| Crystal | Symmetry | System | Functional | Work function [eV] | measured |
|---|---|---|---|---|---|
| Nb2Ni3Pt10 | C2/m | (001) surface, no spin | PBE | 5.31 | - |
| (0001)-oriented BaAuSi surface | P-6m2, No. 187 | - | PBE | 1.48 | - |
| (021)-oriented BaNiGa2 surface | Cmcm, No. 63 | no spin | r2SCAN | 2.73 | - |
| (021)-oriented PtBe surface | Cmcm, No. 63 | - | PBE | 4.50 | - |
| (0001)-oriented Li2Lu2Cu2P3 surface | P-3m1, No. 164 | - | r2SCAN | 2.35 | - |
| (100)-oriented PtIn3 surface | Cmce, No. 64 | - | PBE | 3.73 | - |
| Pd3Pb | Pm-3m | (111) surface | PBE | 4.52 | - |
| Zr5SiSb3 | P63/mcm | (10-10) surface | r2SCAN | 4.14 | - |
| (101)-oriented CaLa2PtGe2 surface | P21/m, No. 11 | - | r2SCAN | 2.41 | - |
| V | Im-3m | (310) surface | r2SCAN | 3.85 | V (bcc, Im-3m): work function 4.3 eV (photoelectric emission) |
| (110)-oriented fluorite-type lutetium dihydride surface | - | - | PBE | 2.01 | - |
| ThRu2B2 | Fddd | (101) surface | r2SCAN | 4.00 | - |
| IrB2 | Pmmn | (110) surface | r2SCAN+rVV10 | 4.72 | - |
| Ni2Ir3Pt2Be2 | I4/mmm | (001) surface | PBE | 5.49 | - |
| (001)-oriented BaAu surface | Pnma, No. 62 | - | PBE | 2.34 | - |
| TbOs2Si2 | I4/mmm | (001) surface | r2SCAN | 2.49 | - |